Simulation summary

Crystal	Case	Functional	Remark	Shortest F(adsorbate)-Si(surface) bond length [Å]
atomic F adsorbed on α-cristobalite SiO2(101) with 4.9 Si-H per nm²	adsorbate density 0.61 nm^-2	r2SCAN+rVV10	at best metastable, as a reacted form is lower in r2SCAN+rVV10; a bond of the surface opens	1.58